Simulation summary

La2STeH2 in P-3m1 was studied in PBEsol, where its atomic volume equals 19.5 Å³ per atom.
Within r²SCAN+SOC, Zr3Ti6CN2 in C2/m, #12 (+0.8% biaxial strain parallel to (001)) is found to have an atomic volume of 15.6 Å³ per atom.
CsAgAsCl6 in C2, #5 (uniaxial strain ∥ [001]: -0.5%) was studied in r²SCAN+SOC, where its atomic volume equals 33.8 Å³ per atom.
Pd2GaSi in P4/mmm, #123 was studied in r²SCAN, where its phonon-limited basal-plane resistivity at 300 K equals 18.91 μΩ-cm, its ρph(300 K) along c equals 22.34 μΩ-cm, its λe-ph equals 0.690 and its mean free path of electrons at 300 K equals 5.513 nm.